| Formula | Symmetry | System | Method | Remark | Ionization potential (IP) [eV] | lab value |
|---|---|---|---|---|---|---|
| Ge2STe | Pmc21 | two-dimensional crystal, N = 2 layers | optB88-vdW | doubtful | 4.52 | - |
| (100) Hg2SeTe surface | Pmn21 | 6.7 Å thin film | HSE12 | - | 5.70 | - |
| YFBr2 | Immm | two-dimensional crystal, 1L | rVV10 | - | 7.44 | - |
| InAl3AsSb3 | Cm | (010) surface, 8.7 Å film | HSE06 hybrid DFT | - | 5.33 | - |
| Ga2SeS | R3m | two-dimensional crystal, N = 3 layers | r2SCAN+D3(BJ) | doubtful | 6.03 | - |
| SrGeF | - | (11-20)-cut slab, ≈8-Å-thick layer, indices in the ordered crystal's lattice basis | rMS-RPBEl | - | 3.11 | - |
| PdGeSe4 | - | two-dimensional crystal | TASK | - | 5.84 | - |
| (100) AgSbS2 surface | Pnma | 6.2 Å thin film | HSE06 hybrid DFT | - | 6.05 | - |
| (001) ZnO surface | Pnma | 7.8 Å thin film | HSE06 hybrid DFT | - | 6.22 | ZnO (P63mc): ionisation energy = 7.82 eV (photoemission threshold) |
| Hf2S3Se | Pm | two-dimensional crystal, N = 2 layers | MGGAC | doubtful | 6.76 | - |
| Sc4C2SbTe | P-6m2 | (11-20) surface, 6.9 Å film | r2SCAN+SOC | - | 4.18 | - |
| (100) MgCa2O3 surface | Immm | 9.7 Å thin film | r2SCAN meta-GGA | - | 3.90 | - |